Computed values

Q: What does HSE06 give for Cs2CdO2 (space group I4/mmm, no. 139)?
A: The theoretical band gap is 3.1 eV.

Task: estimate the r²SCAN result for Li2Ge2Te3 (space group Cm, no. 8).
Answer: formation energy -0.5 eV/atom

Task: estimate the r²SCAN result for Tl2Zr(PO4)2 (space group P-3, no. 147).
Answer: magnetic moment 0.0 μB/atom

Task: estimate the r²SCAN+rVV10 result for magnesium thioaluminate (space group C2/m, no. 12).
Answer: density 2.75 g/cm³ and cohesive energy 4.46 eV/atom

Q: What does r²SCAN, with a core hole give for LiZrIr2 (space group P6_3/mmc, no. 194) (element: Zr)?
A: The mean Zr 3d5/2 binding energy with a core hole is 178.91 eV and the range of the Zr 3d5/2 binding energies over the sites is 0.00 eV.

Task: estimate the r²SCAN+rVV10 result for Sc2AsCl2 (space group P-3m1, no. 164).
Answer: share of sunlight that a flat surface absorbs 65 %, plasmonic quality −ε1/ε2 at 633 nm 0.00 and reflectance at 633 nm 22 %

Task: estimate the r²SCAN+rVV10 result for Na5Hg3 (space group P6_3/mcm, no. 193).
Answer: volume 27 Å³/atom

Q: What does r²SCAN give for Ba2Cu3Ag (space group P-6m2, no. 187)?
A: The density is 5.39 g/cm³, the cohesive energy is 3.10 eV/atom and the states at Fermi level is 0.466 per eV per atom.

Q: What does r²SCAN give for CrB-type niobium monoboride (space group Cmcm, no. 63)?
A: The phonon-limited resistivity at 300 K along the best direction in r2SCAN is 8.37 μΩ cm, the ratio of the highest to the lowest resistivity by direction in r2SCAN is 1.53, the phonon-limited resistivity at 77 K by Ziman's formula in r2SCAN is 0.62 μΩ cm, the rise of the phonon-limited resistivity with temperature at 300 K in r2SCAN is 0.46 % per K, the Drude lifetime of the electrons at 300 K in r2SCAN is 21.0 fs and the plasma energy in r2SCAN is 4.90 eV.

Task: estimate the r²SCAN result for LaPt5 (space group P6/mmm).
Answer: phonon-limited resistivity at 300 K along the best direction in r2SCAN 14.43 μΩ cm, ratio of the highest to the lowest resistivity by direction in r2SCAN 2.14, phonon-limited resistivity at 77 K by Ziman's formula in r2SCAN 4.65 μΩ cm, rise of the phonon-limited resistivity with temperature at 300 K in r2SCAN 0.34 % per K, Drude lifetime of the electrons at 300 K 8.8 fs and plasma energy in r2SCAN 4.99 eV

Task: estimate the r²SCAN+rVV10 with independent particles and HSE06's gap, at 589 nm result for Rb7NaZn2O6 (space group P-1).
Answer: birefringence at 589 nm, if that lies below the direct gap 0.069 and refractive index at 589 nm, if that lies below the direct gap 1.80

Task: estimate the r²SCAN result for Mo2ReTc (space group Ama2, no. 40).
Answer: volume 15 Å³/atom